Simulation summary

At the CCSD(T)//ωB97X-D3(BJ) level, the gas-phase ion-pair formation e⁻ + Mo(NCMe) → Mo⁻ + MeCN⁺ + e⁻ (NCMe: acetonitrile) (remark: not checked against measurements) shows a thermochemical reaction threshold ΔE(0 K) of 12.04 eV. According to DD-RSH-CAM, Na at the Si position in 4H-carborundum (on the 2a site with 4 C neighbours at a mean 1.88 Å) has a (1+/0) thermodynamic transition level above the valence band edge of 0.63 eV, a (1+/0) thermodynamic transition level below the conduction band edge of 2.70 eV, a (0/1-) thermodynamic transition level above the valence band edge of 1.63 eV, a (0/1-) thermodynamic transition level below the conduction band edge of 1.70 eV, a (1-/2-) thermodynamic transition level above the valence band edge of 1.98 eV and a (1-/2-) thermodynamic transition level below the conduction band edge of 1.36 eV. According to r2SCAN molecular dynamics, one impact of a neutral 4 eV Xe atom on bare Pt(111) (incident at 45° from the normal, on a line that passes 1.08 Å from Pt at the top and 1.87 Å from Pt at the top, slab at 0 K) (remark: one trajectory, not a mean) has a Xe projectile depth at deepest penetration (from the topmost host atom, positive downward) of -1.97 Å, a projectile–Pt distance of closest approach of 2.41 Å and a max. recoil KE of any Pt slab atom of 0.34 eV. At the r2SCAN+rVV10 level, a C atom (bonded to H, N and C, and to Si of the surface) of intact adsorbed pyrrole on clean Si-Co-Si trilayer-terminated CoSi2(111) (coverage 0.91 per nm²) shows an internuclear distance of the carbon-hydrogen bond of 1.09 Å, an internuclear distance of the carbon-nitrogen bond of 1.41 Å, an interatomic distance between bonded C atoms of 1.43 Å, a d(C–Si_surf) of 2.14 Å and a height along the surface normal, measured from the adsorbate-free slab's topmost heavy atom of 2.1 Å. According to r2SCAN+rVV10, the band of the rock of CH3 bonded to C (mixed with the C-C stretch of CH3 bonded to C; the lower in wavenumber of 2 such; one mode per cell) at the reacting site after the step EtSH → SEt* + H* (EtSH dissociates at a bond to H) on clean Mo(110) (1.1 nm² cell) (remark: such values missed their lab check in r2SCAN+rVV10; the product may have lower forms) has a harmonic vibrational frequency of 967 1/cm and a vibrational wavenumber in the harmonic approximation with hydrogen exchanged for deuterium of 746 1/cm. At the one-shot HSE06 on r2SCAN+rVV10 orbitals and geometries level, a substrate-free Hf0.5Zr0.5O2 film 8 cation layers thick, cut parallel to the (112) plane of the tetragonal P42/nmc crystal (indexed on a 3.6 × 3.6 × 5.2 Å cell, Hf and Zr in alternate planes, with 1 H2O taken up on each face per 37 Å² cell) (remark: not checked against measurements; it may have no barrier to the lower form; sensitive to the arrangement of H; only metastable; the k-mesh can miss a band edge) shows an ionization energy (IE) on the side with the higher vacuum energy of 8.34 eV, an IP (surface with the lower vacuum level) of 8.12 eV, an electron affinity (EA) at the higher-vacuum-level face of 2.64 eV, an electron affinity (EA) on the lower-vacuum-level side of 2.42 eV and a computed band gap (counting any surface states) of 5.7 eV. According to r2SCAN+rVV10, perovskite BaZrO3:Ca (1 Ca_Ba per 8 f.u.) (stress-free, space group Pm, pseudocubic axes a ≤ b ≤ c) (remark: not checked against measurements; the cell is polar, so this may be a frozen ferroelectric's response; includes local shifts around the defects) has a polarization estimated from nominal ionic charges of 8.4 μC cm⁻². At the harmonic transition-state theory on rev-vdW-DF2 level, the reaction N2* → 2 N* on Cu(111) (remark: this method missed its lab check on barriers) shows a log10 of the rate constant of the forward reaction in s⁻¹ at 200 °C of -30.7, a log10 of the rate constant of the forward reaction in s⁻¹ at 300 °C of -23.7, a log10 of the rate constant of the forward reaction in s⁻¹ at 400 °C of -18.9, a log10 of the reverse rate constant in s⁻¹ at 300 °C, per site at unit coverages of 3.3 and a log10 of the reactive uptake coefficient per gas-surface collision at T = 300 °C of -36.2. At the r2SCAN+rVV10 level, rock salt GaN with Zn on 33.3% of the cation sites and Nb on 16.7% of the cation sites (stress-free, one quasi-random Ga24Zn16Nb8N48 cell) shows a crystal volume per cation-sublattice site of 19.94 Å³. At the DFT (LDA) level, (Si, Sn) co-doped monoclinic HfO2 (P21/c) with 3.12% Si and 3.12% Sn on the cation sites (stress-free, one quasi-random Hf30SiSnO64 cell) (remark: not checked against measurements) shows a ⟨ε_∞⟩ of 4.94. According to r2SCAN molecular dynamics, one impact of a neutral 15 eV Ar atom on NH2/NH-terminated amorphous Si3N4 after structural rearrangement (incident along the normal, on a line that passes 1.12 Å from N 4.2 Å below the top and 0.41 Å from Si 5.2 Å below the top, slab at 0 K) (remark: the total energy wasn't well conserved; one trajectory, not a mean; a learned potential made the glass) has a final kinetic energy E_k of the atoms left behind after a 318 fs simulation of 2.85 eV, a final ΔE_pot (t = 318 fs) of 2.79 eV and a total energy absorbed by the damping that represents the bulk at the final time of 318 fs of 6.99 eV. At the PBE0-D3(BJ)/SMD//B3LYP-D4 level, the aqueous cleavage of the Si-N bond of Si(OH)3-NHSiF3 (a cluster model of silicon nitride) by HF with H3O⁺ (3 further explicit waters, etchant at 1 mol/L, its parts already together, associative path) (remark: this method missed its lab check) shows a TS4 free energy referenced to the infinitely separated reactants (Si–N bond rupture and H transfer, 25 °C) of 27.9 kJ/mol and a Gibbs free energy of the product complex relative to the separated reactants at 25 °C of -27.8 kJ/mol.